Simulation summary

1. InGaZnO4 (amorphous, low density, 5.53 g/cm³), Ga atom (bonded to 4 O; 3.05 Å from the defect) at interstitial H (charge +1; as a hydroxyl; nearest metals In at 2.6 Å, In at 2.6 Å, Zn at 2.8 Å, Ga at 3.0 Å and Ga at 3.0 Å): LAK on r2SCAN geometries (remark: such values missed their lab check; a learned potential made the glass) nuclear quadrupole coupling constant C_Q of ⁷¹Ga -10.7 MHz
2. Ga2O3 in the amorphous phase, Ga atom (bonded to 4 O; 3.36 Å from the defect) at an O vacancy (charge 0; the missing O was bonded to 3 Ga; nearest metals Ga at 1.6 Å, Ga at 1.6 Å, Ga at 1.9 Å, Ga at 3.4 Å and Ga at 3.5 Å): HSE06 on r2SCAN geometries (remark: such values missed their lab check; a learned potential made the glass) nuclear quadrupole coupling constant C_Q of ⁷¹Ga -8.9 MHz
3. amorphous multicomponent oxide with In, Ga and Zn cations in a mole ratio of 1:3:2, Ga atom (bonded to 5 O; 3.93 Å from the defect) at an O vacancy holding two H (charge 0; as two H on metals; the missing O was bonded to 2 In, 1 Ga and 1 Zn; nearest metals In at 1.6 Å, Ga at 1.8 Å, Zn at 2.7 Å, In at 3.3 Å and Ga at 3.8 Å): HSE06 on r2SCAN geometries (remark: such values missed their lab check; a learned potential made the glass; the structure isn't a minimum in HSE06; includes a lasting rearrangement of the glass; the sign means little, as η is near 1) nuclear quadrupole coupling constant C_Q of ⁷¹Ga 21.1 MHz